First-principles data

Within PBEsol ΔSCF on r2SCAN+rVV10 geometries, an Al atom (in C2H6Al; bonded to 2 C, and to 2 O of the surface) of the adsorbed product of the step AlMe3 → AlMe2* + Me* on clean wurtzite ZnO(10-10) (coverage = 0.75/nm2) (remark: its lab check passed, but had no case like this; its calibration, in a metal, may not carry over; the product may have lower forms) is found to have a core-level Al 2p3/2 binding energy (from the vacuum level of the adsorbate-free surface, calibrated to one measured line) of 78.48 eV.
Within r2SCAN ΔSCF on r2SCAN+rVV10 geometries, a C atom (in C4H9O; bonded to 3 H and C; one of 3 alike) of reacted tBuOH (split into C4H9O (on Zr) and H (on O)) on pristine monoclinic ZrO2(-111) (coverage = 0.75/nm2) (remark: not checked against measurements; other products may be lower) is found to have a core-level C 1s binding-energy shift (relative to C bonded to 3 H and C in gaseous tBuOH) of -0.84 eV, an initial-state part of the C 1s shift (relative to C bonded to 3 H and C in gaseous tBuOH) of 0.24 eV and a final-state (screening) part of the C 1s shift (relative to C bonded to 3 H and C in gaseous tBuOH) of -1.08 eV.
Within r2SCAN + Landauer transport, Sn at a symmetric tilt GB (Σ11, GB plane (332), rotation axis [1-10]) in Mo (bcc) (replacing Mo, 4.3 solute atoms per nm²) (remark: this method missed its lab check on pure metals' clean boundaries; may not be converged) is found to have a specific resistance added to the clean boundary's of 0.064 fΩ m², a specific resistance of 0.978 fΩ m², a mean electron reflection probability of 54.1 % and a Landauer conductance per area of 0.5528 ×10¹⁵ S/m².
An O atom (neighbours Ga at 1.81 Å (which has 4 O), Zn at 2.11 Å (4 O), In at 2.24 Å (4 O), In at 2.49 Å (5 O); 2.14 Å from the defect) at an O vacancy (charge +2; the missing O was bonded to 2 In and 1 Ga; nearest metals In at 2.2 Å, Ga at 2.3 Å, In at 2.4 Å, In at 3.3 Å and Ga at 3.6 Å) in low-density amorphous structure of InGaZnO4 at 5.53 grams per cubic centimetre (1 eV broadening, energies calibrated against the measured ZnO peak) was studied in LAK with a full core hole on r2SCAN geometries (remark: such values missed their lab check; a learned potential made the glass), where its onset of the O K-edge absorption (where the cross-section reaches 0.25 Mb) equals 531.82 eV, its centroid of the O K-edge absorption (over 528 to 548 eV) equals 538.15 eV, its peak energy of the O K-edge absorption (1st of 5 peaks) equals 533.1 eV, its peak energy of the O K-edge absorption (2nd of 5 peaks) equals 534.7 eV, its peak energy of the O K-edge absorption (3rd of 5 peaks) equals 538.0 eV and its peak energy of the O K-edge absorption (4th of 5 peaks) equals 543.2 eV.
Within HSE06 at r2SCAN's lattice, F in an interstitial position adjacent to a Mg-for-Si substitution in 4H-silicon carbide [P6_3mc] (4H polytype, charge -1, C1 but nearly Cs symmetry, local vibrational mode: the 2nd highest of 6 found about its light atoms, mostly of atoms other than the defect's F and Mg) (remark: the structure changed as it relaxed; further local modes may be missing; may lie within the host's longitudinal optical band) is found to have a harmonic wavenumber of 1000 cm-1.
Within DFT-HSE06, a near-interface Ga dangling bond with three As back-bonds at Al2O3/In0.5Ga0.5As(110) (1.2 Å into the In0.5Ga0.5As from interface 1, the upper (110) face of In0.5Ga0.5As against Al2O3, total charge 0, reaction: Ga-H → bare Ga + H in a nearby bond) (remark: one path at one site in one model; the bonds that change differ from those named; an end point may not be fully relaxed; not checked against measurements) is found to have a forward barrier of 1.54 eV, a reverse barrier of 0.48 eV and a reaction energy (final less initial state) of 1.06 eV.
Within HSE06 on r2SCAN geometries, an O atom (neighbours Ga at 1.81 Å (which has 4 O), Zn at 1.91 Å (3 O), Zn at 1.93 Å (4 O); 3.91 Å from the defect) at an O vacancy holding one H (charge 0; as H on metal; the missing O was bonded to 1 Ga and 3 Zn; nearest metals Ga at 2.0 Å, Zn at 2.0 Å, Zn at 2.3 Å, Zn at 2.4 Å and Ga at 3.6 Å) in amorphous Ga-Zn-O with Ga:Zn = 1:2 (remark: not checked against measurements; a learned potential made the glass; this form is never the stable one in HSE06) is found to have an isotropic ¹⁷O hyperfine coupling of -35.5 MHz, a principal ¹⁷O hyperfine value (smallest in size) of -28.4 MHz, a principal ¹⁷O hyperfine value (middle in size) of -28.8 MHz and a principal ¹⁷O hyperfine value (largest in size) of -49.3 MHz.
the aqueous cleavage of the Si-O bond of SiH(SiH3)2-OH (a cluster model of silicon) by F⁻ (associative pathway, 3 additional explicit waters, etchant concentration 1 mol/L) was studied in r2SCAN-D4/SMD//B3LYP-D4 (remark: this method missed its lab check), where its Gibbs energy of the product complex relative to the separated reactants (25 °C) equals 83.4 kJ/mol.
Within ωB97X-D3(BJ), the transition state of the gas-phase protolysis Ta(CH3)2(NH2)Cl2 + NH3 → Ta(CH3)(NH2)2Cl2 + CH4 (singlet path) is found to have a Ta-C distance (breaking bond) of 2.49 Å, a Ta-C Mayer bond order (breaking bond) of 0.53, a H-N distance (breaking bond) of 1.31 Å, a H-N Mayer bond order (breaking bond) of 0.40, a Ta-N distance (forming bond) of 2.17 Å and a Ta-N Mayer bond order (forming bond) of 0.70.
missing O atom near the interface of a HfO2 film on GaAs(110) (in amorphous HfO2, 4.2 Å from interface 1, where the upper (110) face of GaAs meets HfO2, with 4 bonds to Hf) was studied in HISS (remark: one site in one model; includes a wider rearrangement of the stack; not converged with the cell's size; the same calculation in HSE06 missed its lab check), where its effective correlation energy U (charge 0) equals 1.35 eV.
Ordered As-for-P substitution (1 per 8 P sites) in InP (indium phosphide) [F-43m] (charge-neutral In8P7As cell with F-43m symmetry, sheared on the (111) plane in the [11-2] direction, remaining stresses relaxed to zero) was studied in DFT-r2SCAN, where its distance between the In-As neighbours that the load stretches most (at 0% shear strain) equals 2.611 Å, its distance between the In-As neighbours that the load stretches most (at 1.4% shear strain) equals 2.611 Å, its distance between the In-As neighbours that the load stretches most (at 3.5% shear strain) equals 2.612 Å, its distance between the In-As neighbours that the load stretches most (at 7% shear strain) equals 2.615 Å, its distance between the In-As neighbours that the load stretches most (at 10.5% shear strain) equals 2.619 Å and its distance between the In-As neighbours that the load stretches most (at 14% shear strain) equals 2.625 Å.
A Pt-for-Hf substitution in ordered Hf0.5Zr0.5O2 [P2_1] (ordered alloy) was studied in r2SCAN with HSE06 band edges (remark: such peaks were too low in GaN), where its emission peak if radiative (electron capture at charge 0) equals 1.25 eV.